Computed values

According to Boltzmann equation in r²SCAN+U, delafossite copper(I) gallium oxide has a relative contribution of phonon coherences to the lattice thermal conductivity at 300 K (BTE, r2SCAN+U) of 0.53 %, a lattice thermal conductivity anisotropy κ_max/κ_min at 300 K (r2SCAN+U, BTE) of 1.70, a κ_lat along the lowest-conductivity axis (T = 300 K, BTE, r²SCAN+U) of 23.45 W/mK, a r2SCAN+U BTE mode-averaged phonon linewidth normalized by frequency at 300 K of 1.86 % and an average κ_lat (r2SCAN+U, 300 K) of 28.96 W/mK.
At the Boltzmann equation in r²SCAN+rVV10 level, Cu2MgSiS4 in Pmn21 shows a relative coherence contribution to the lattice thermal conductivity at 300 K (BTE, r2SCAN) of 3.00 %, a lattice thermal conductivity anisotropy ratio κ_max/κ_min at 300 K (BTE, r2SCAN) of 1.32, a minimum principal component of κ_ph(300 K) from the BTE at the r²SCAN level of 4.22 W/mK, an average relative linewidth ⟨Γ/ω⟩ at 300 K from the r2SCAN phonon Boltzmann equation of 2.50 % and an orientation-averaged phonon thermal conductivity at 300 K from r²SCAN Boltzmann transport calculations of 4.97 W/mK.
According to r²SCAN, ordered HgSe0.25S0.75 in R3m has a volume per atom of 26.9 A^3/atom.
At the r²SCAN level, CaAg10Al2 in Immm shows a net magnetization of 0.00 μ_B/atom.
At the r²SCAN level, Hf3Cu4Si2 in P-62m shows a volume per atom of 14.9 A^3/atom.
According to r²SCAN, InS (indium(II) sulfide) in Pnnm has a lattice thermal conductivity κ_a at 300 K from r2SCAN BTE calculations of 3.08 W/mK, a component of the lattice thermal conductivity tensor along b at 300 K (DFT-r2SCAN, BTE) of 6.49 W/mK, a κ_L,c(300 K) from DFT (r2SCAN) + phonon BTE of 8.80 W/mK, a r2SCAN BTE mean free path Λ_50 at 50% thermal conductivity accumulation at 300 K of 91.8 nm, a lattice contribution to the thermal conductivity at 300 K (directional average, single isotope per element, r2SCAN + BTE) of 6.14 W/mK and a fractional four-phonon contribution to the inverse lifetime of heat-carrying phonons at 300 K from Boltzmann transport theory at the r2SCAN level of 6.3 %.
At the r²SCAN level, CaAl2O4 (calcium monoaluminate) in Fd-3m shows a bulk modulus B of 178 GPa.
At the r²SCAN+rVV10 level, ZnGa4As4S in R3m shows a lattice thermal conductivity κ_a at 300 K from r2SCAN BTE calculations of 24.66 W/mK, a component of the lattice thermal conductivity tensor along b at 300 K (DFT-r2SCAN, BTE) of 24.66 W/mK, a κ_L,c(300 K) from DFT (r2SCAN) + phonon BTE of 19.58 W/mK, a r2SCAN BTE mean free path Λ_50 at 50% thermal conductivity accumulation at 300 K of 241.6 nm, a lattice contribution to the thermal conductivity at 300 K (directional average, single isotope per element, r2SCAN + BTE) of 23.43 W/mK and a fractional four-phonon contribution to the inverse lifetime of heat-carrying phonons at 300 K from Boltzmann transport theory at the r2SCAN level of 10.1 %.
According to r²SCAN, Tm2Au2Sn in P4_2/mnm has a crystal density of 12.69 g/cm³, a decomposition energy (negative if stable) of 37 meV per atom and a DOS(E_F) of 0.27 per eV per atom.
At the r²SCAN's bands fitted to HSE06's (with spin-orbit coupling) level, spinel CuInSnS4 in Imma shows an energy gap E_g of the band structure used, at the HSE06+SOC level of 1.32 eV.
At the r²SCAN level, the (110) facet of Hf2IrN2 in I4/mmm shows a surface energy σ of 1.68 J m⁻².
According to r²SCAN, Ca3LaIn4 in R-3m has a net magnetization of 0.00 μ_B/atom.
At the r²SCAN level, BeSnP2 in I-42d shows a lattice thermal conductivity κ_a at 300 K from r2SCAN BTE calculations of 36.96 W/mK, a component of the lattice thermal conductivity tensor along b at 300 K (DFT-r2SCAN, BTE) of 36.96 W/mK, a κ_L,c(300 K) from DFT (r2SCAN) + phonon BTE of 33.02 W/mK, a r2SCAN BTE mean free path Λ_50 at 50% thermal conductivity accumulation at 300 K of 431.6 nm, a lattice contribution to the thermal conductivity at 300 K (directional average, single isotope per element, r2SCAN + BTE) of 42.16 W/mK and a fractional four-phonon contribution to the inverse lifetime of heat-carrying phonons at 300 K from Boltzmann transport theory at the r2SCAN level of 7.0 %.
According to r²SCAN+rVV10, CuGePS in R3m has a shear modulus of 47 GPa and a Young's modulus of elasticity of 119 GPa.
At the ensemble Monte Carlo (on r²SCAN's valleys corrected by HSE06) level, Cu2ZnSiTeSe3 in Cm shows an electron drift velocity at 100 kV/cm of 0.83 10⁷ cm/s.
According to r²SCAN, Y3PbC in Pm-3m has a crystal density of 6.82 g/cm³, a decomposition energy (negative if stable) of -26 meV per atom, an energy of cohesion of 5.28 eV atom⁻¹ and a DOS(E_F) of 0.45 per eV per atom.
At the r²SCAN+rVV10 level, TiOF (titanium(III) oxyfluoride) in P4/mmm (remark: the magnetic order is undecided) shows a maximum atomic magnetic moment μ_max of 0.20 Bohr magnetons, a J_s of 0.00 T, a modulus of the electron spin polarization P(E_F) of 0.00 % and a ferromagnetic stabilization energy relative to the lowest competing magnetic order of -1 meV per magnetic atom.
At the r²SCAN+rVV10 level, the (110) facet of RhSbSe in P2_13 shows a surface energy σ of 1.52 J m⁻².
At the G0W0@r²SCAN, with spin-orbit coupling where it matters, at 300 K level, ordered ZnTe0.2Se0.8 in I-4m2 shows a G0W0 electron density-of-states effective mass of 0.14 mₑ.
At the GGA-PBEsol level, Ru5Si3 in Pbam shows a bulk modulus B of 276 GPa.
At the Boltzmann equation in r²SCAN level, Gd2GeO5 in P21/c (remark: without scattering by spins) shows a lattice thermal conductivity anisotropy ratio κ_max/κ_min at 300 K (BTE, r2SCAN) of 1.74, a minimum principal component of κ_ph(300 K) from the BTE at the r²SCAN level of 1.46 W/mK and a r²SCAN-calculated mean κ_ph at 300 K of 2.14 W/mK.
According to Boltzmann equation in r²SCAN, SmBS3 in Pna21 has a relative coherence contribution to the lattice thermal conductivity at 300 K (BTE, r2SCAN) of 11.00 %, a lattice thermal conductivity anisotropy ratio κ_max/κ_min at 300 K (BTE, r2SCAN) of 1.57, a minimum principal component of κ_ph(300 K) from the BTE at the r²SCAN level of 1.33 W/mK, an average relative linewidth ⟨Γ/ω⟩ at 300 K from the r2SCAN phonon Boltzmann equation of 2.80 % and a r²SCAN-calculated mean κ_ph at 300 K of 1.7 W/mK.
At the Boltzmann equation in r²SCAN+U level, Mn3WO6 in R-3 shows a relative contribution of phonon coherences to the lattice thermal conductivity at 300 K (BTE, r2SCAN+U) of 33.33 % and a r2SCAN+U BTE mode-averaged phonon linewidth normalized by frequency at 300 K of 6.05 %.
At the r²SCAN level, Sr3Ga3N5 in C2/c shows a bulk modulus B of 92 GPa.
At the r²SCAN level, Hf2WSi2 in P4/mbm shows a volume per atom of 16.5 A^3/atom.
According to AMSET without the carriers' screening of phonons (r²SCAN's bands fitted to HSE06's, with spin-orbit coupling), ordered ZnSe0.8S0.2 in R3m has a Fröhlich scattering fraction for holes in the impurity-free crystal at 900 K of 96 %, a p-type power factor anisotropy at 900 K (AMSET, best-axis peak over worst-axis value at the same doping) of 3.4, an AMSET best-axis power factor S²σ at optimal hole doping at 900 K of 12.0 μW/(cm K²), an electrical conductivity σ computed with AMSET for 10¹⁹ cm⁻³ hole doping at 900 K of 9 S/cm and an AMSET-calculated mobility at 900 K for a hole concentration of 10¹⁹ cm⁻³ of 6 cm²/Vs.
At the r²SCAN+rVV10 level, ordered Sn0.125Ge0.875Te in R3m shows a volume per atom of 27.9 A^3/atom.
According to r²SCAN, Sm2Tc3Si4 in P-1 has a heat of formation of -0.69 eV atom⁻¹.
At the r²SCAN+rVV10 level, Cu2MgGeSe4 in I-42m shows a heat of formation of -0.57 eV atom⁻¹.
According to r²SCAN, cadmium metagermanate ilmenite in R-3 has an ε_∞ (r2SCAN) of 4.20.
At the HSE level, NaNdW2O8 (sodium neodymium double tungstate) in I-4 shows a heat of formation of -2.54 eV atom⁻¹.
At the r²SCAN, from the Fermi surface level, CuAl in Pm-3m shows a mean plasma energy ħω_p of 7.30 eV.